compound, functional, remark, result
hydrogen dissolved in Cu alloyed with 220 ppm Rh at 100 °C, our DFT code (LDA), -, migration energy 0.406 eV; trap binding energy 0.154 eV; log10 D_eff (D_eff in m²/s) -11.91; log10 of the permeability P in mol m^-1 s^-1 Pa^-0.5 -14.38
hydrogen dissolved in Al alloyed with 2000 ppm Y at 150 °C, DFT-PBE, -, migration energy 0.152 eV; trap binding energy 0.236 eV
H in W with 12 ppm vacancies at 500 °C and −1 GPa, DFT-PBE, positive pressure is hydrostatic tension, migration energy 0.160 eV; trap binding energy 1.30 eV
H in Ir containing 100 ppm Pd at 480 °C and −0.6 GPa, DFT-PBE, positive pressure is hydrostatic tension, migration energy 0.457 eV; trap binding energy 0.180 eV
"H in vacancy-containing Pd (c_vac = 10 ppm, T = 125 °C)", DFT-PBE, -, migration energy 0.251 eV; trap binding energy 0.150 eV
hydrogen dissolved in Ir alloyed with 200 ppm Rh at 530 °C, DFT-PBE, -, migration energy 0.453 eV; trap binding energy 0.132 eV
hydrogen dissolved in Cu alloyed with 8 ppm Ti at 160 °C, DFT-PBE, -, migration energy 0.355 eV; trap binding energy 0.177 eV
H in Cu with 2 ppm vacancies at 130 °C, VASP (PBEsol), -, migration energy 0.410 eV; trap binding energy 0.283 eV; log10 D_eff (D_eff in m²/s) -11.48; log10 of the permeability P in mol m^-1 s^-1 Pa^-0.5 -15.18
hydrogen dissolved in Cu alloyed with 100 ppm Ca at 155 °C, DFT-PBE, -, migration energy 0.355 eV; trap binding energy 0.180 eV
H in Mo with 100 ppm Rh at 150 °C, our DFT code (LDA), -, migration energy 0.117 eV; trap binding energy 0.271 eV; log10 D_eff (D_eff in m²/s) -8.642; log10 of the apparent Sieverts constant in mol m⁻³ Pa^(−1/2) -4.63